First-principles data

Compound	System	Functional	Remark	non-dissociative adsorption energy (negative if bound) [eV]
amorphous HfO2 with 6.7 OH/nm²	tetrakis(dimethylamido)hafnium adsorbed on a full inhibitor layer of methanesulfonic acid (bound by MeSO3H + OH* → CH3SO3* + H2O; 4.2 per nm²), supercell area of 1.19 nm²	optB88-vdW//r²SCAN+rVV10	not checked against measurements; one patch of a glass that a learned potential made	-1.06
amorphous SiO2 with 4.1 OH/nm²	(2,4-dimethylpentadienyl)(ethylcyclopentadienyl)ruthenium adsorbed on a full inhibitor layer of (dimethylamino)trimethylsilane (bound by SiMe3(NMe2) + H* → SiC3H9* + C2H7N; 2.8 per nm²), less one molecule per cell,, supercell area of 1.45 nm²	ωB97M-V//r²SCAN+rVV10	not checked against measurements; one patch of a glass that a learned potential made; the slab has a lower form	-0.91
amorphous Al2O3 with 7.2 OH/nm²	HfCl4 adsorbed, supercell area of 1.11 nm²	optB88-vdW//r²SCAN+rVV10	not checked against measurements; includes a surface proton's move; one patch of a glass that a learned potential made; the slab has a lower form	-2.37
β-Si3N4(0001) with surface group densities of 6.0 nm⁻² (OH) and 6.0 nm⁻² (NH)	MoO2Cl2 adsorbed on a full inhibitor layer of (dimethylamino)trimethylsilane (bound by SiMe3(NMe2) + H* → SiC3H9* + C2H7N; 2.0 per nm²), less one molecule per cell,, supercell area of 1.50 nm²	rev-vdW-DF2//r²SCAN+rVV10	not checked against measurements; the slab has a lower form	-0.53
bare Ru(0001)	trichloro(cyclopentadienyl)hafnium adsorbed on a full inhibitor layer of butanethiol (bound by BuSH → C4H9S* + ½ H2; 5.7 per nm²), less one molecule per cell,, 1.57 nm² cell	optB88-vdW//r²SCAN+rVV10	not checked against measurements	-0.73
hydroxylated monoclinic ZrO2(-111), with 4.5 bridging OH per nm²	tetrakis(dimethylamido)hafnium adsorbed on a full inhibitor layer of butanethiol (bound by BuSH + OH* → C4H9S* + H2O; 3.0 per nm²), less one molecule per cell,, 1.33 nm² cell	rev-vdW-DF2//r²SCAN+rVV10	not checked against measurements	-1.08
bare TiN(100)	bis(tert-butylimido)bis(dimethylamido)molybdenum adsorbed on a full inhibitor layer of 3-hexyne (bound by hexyne → C6H9* + ½ H2; 2.8 per nm²), less one molecule per cell,, 1.78 nm² cell	r²SCAN+rVV10	not checked against measurements	-1.07
clean Cu(100)	H2 adsorbed, supercell area of 1.01 nm²	r²SCAN+rVV10	-	-0.08
clean W(110)	Hf(NO3)4 adsorbed on a full inhibitor layer of butanethiol (bound by BuSH → C4H9* + S* + ½ H2; 2.7 per nm²), supercell area of 1.48 nm²	r²SCAN+rVV10	not checked against measurements; the adsorbed precursor is ionized, so this holds only at about one per cell	-1.00
Cu2O(100) model of the Cu native oxide, with 5.6 bridging OH sites per nm²	H2O adsorbed on a full inhibitor layer of aniline (bound by aniline + OH* → C6H6N* + H2O; 4.2 per nm²), supercell area of 1.43 nm²	r²SCAN+rVV10	this method missed its lab check on layers' densities and losses	-0.43
clean Mo(110)	dicarbonyl(cyclopentadienyl)(ethyl)ruthenium adsorbed, supercell area of 1.12 nm²	optB88-vdW//r²SCAN+rVV10	not checked against measurements	-3.69
amorphous WO3 with 4.1 OH/nm² (model of the native oxide on W)	Mo(CO)6 adsorbed, supercell area of 1.46 nm²	ωB97M-V//r²SCAN+rVV10	not checked against measurements; one patch of a glass that a learned potential made	-0.66